Calculated properties

| Formula | Space group | System | Method | Remark | Result |
|---|---|---|---|---|---|
| cubic Ti<sub>3</sub>PbB | No. 221 | on the lattice of Ti3GaB | PET-OMat-S (machine-learned potential) | - | lowest optical phonon at the zone centre (negative if imaginary) 146.5 cm⁻¹ |
| trigonal AsSeBr | No. 156 | - | PET-OMat-S+D3(BJ) (machine-learned potential) | - | bulk modulus 16 GPa |
| Pt2Pd3 | I4/mmm | +0.5% biaxial strain in the (110) plane | DFT-HSE06 | - | lowest optical phonon at the zone centre (negative if imaginary) 60.78 cm⁻¹ |
| tetragonal Ba<sub>2</sub>SrAg | No. 99 | on the lattice of Ba2SrZn | DFT-PBEsol | - | mean distance to the nearest neighbour 3.542 Å; mean distance from the Ag site to its 8 nearest neighbours 3.400 Å |
| ordered GaTe0.25Se0.25S0.5 | Cm, monoclinic | -1% (100) biaxial strain | rVV10 | without LO-TO splitting | highest zone-center phonon frequency 320 cm⁻¹ |
| tetragonal W<sub>2</sub>RhAl | No. 139 | - | MACE-MPA-0 (machine-learned potential) | doubtful: the cell is unstable against strain in DFT | elastic constant C11 199.9 GPa; elastic constant C12 275.7 GPa; elastic constant C13 172.0 GPa; elastic constant C33 306.3 GPa; elastic constant C44 99.15 GPa |
| Zr3W | Immm | on the lattice of Ta3W | DFT-HSE06 | - | theoretical band gap 0.00 eV |
| tetragonal SrSn<sub>2</sub>S<sub>3</sub> | No. 139 | on the lattice of CaSn2S3 | DFT-HSE06 | - | reflectance at 589 nm 47.32 %; refractive index at 589 nm 4.866; extinction coefficient at 589 nm 1.594; refractive index at 193 nm 1.554; extinction coefficient at 193 nm 1.694 |
| hexagonal W<sub>2</sub>Al | No. 194 | - | TPSS | - | volume 15.4 Å³ per atom |
| Ba2AgO4 | I4/mmm | - | DFT-PBEsol | doubtful: the average over energy may be far from the value at the Fermi level itself, and can even change the other way | density of states within about 0.2 eV of the Fermi level 0.193 states/eV per atom |
| orthorhombic NbNi<sub>2</sub> | No. 71 | +3.6% biaxial strain in the (001) plane, other dimensions held | DFT-PBEsol | without LO-TO splitting | highest zone-center phonon frequency 215 cm⁻¹ |
| orthorhombic LaScNiCu | No. 38 | - | DFT-HSE06 | doubtful: it includes the strain energy of another functional's geometry | formation energy -0.25 eV per atom |
| WH | P63/mmc | -3% biaxial strain in the (0001) plane | DFT-r2SCAN | - | density of states within about 0.2 eV of the Fermi level 0.351 states/eV per atom; mean Fermi velocity 5.108 10⁵ m/s; energy relative to the unstrained cell 30.95 meV/atom; mean in-plane stress, positive in tension -19.72 GPa |
| In5PAsSb3 | Imm2 | at 1 GPa | DFT-HSE06 | - | theoretical band gap 0.39 eV |
| monoclinic MgRuGe<sub>2</sub>O<sub>6</sub> | No. 12 | - | MACE-MPA-0 (machine-learned potential) | - | volume 11.3 Å³ per atom |
| rhombohedral NiCu<sub>2</sub>In<sub>4</sub> | No. 166 | on the lattice of NiAu2In4 | DFT-HSE06 | - | density of states within about 0.2 eV of the Fermi level 0.419 states/eV per atom |
| cubic Ni<sub>3</sub>In | No. 221 | -1.2% uniaxial strain along [001] | DFT-r2SCAN | - | net magnetic moment 0.23 μB per atom |
| tetragonal Hf<sub>3</sub>Ru<sub>2</sub>Pd | No. 123 | - | DFT-PBEsol | - | lowest optical phonon at the zone centre (negative if imaginary) 64.72 cm⁻¹; resistivity from phonons at 300 K (in the basal plane) 39.19 μΩ cm; resistivity from phonons at 300 K (along c) 31.98 μΩ cm; electrons' mean free path at 300 K 4.662 nm |
| rhombohedral PdAlO<sub>2</sub> | No. 166 | - | DFT-HSE06 | - | volume 10.3 Å³ per atom |
| cubic YAg<sub>4</sub>In | No. 216 | - | SevenNet-l3i5 (machine-learned potential) | - | bulk modulus 76 GPa |
| monoclinic Rb<sub>2</sub>BaCd<sub>2</sub>O<sub>4</sub> | No. 12 | - | MS1 | - | volume 21.8 Å³ per atom |
| Ba2BiSbO6 | C2/m | - | DFT-r2SCAN | without LO-TO splitting | highest zone-center phonon frequency 684 cm⁻¹ |
| AuSnBi | F-43m | - | PET-OMAD-S (machine-learned potential) | - | elastic constant C11 86.07 GPa; elastic constant C12 56.95 GPa; elastic constant C44 -5.18 GPa |
| Li2Be2PAs | P-6m2 | - | rSCAN | doubtful | hole mass (harmonic mean over directions) 0.370 m_e |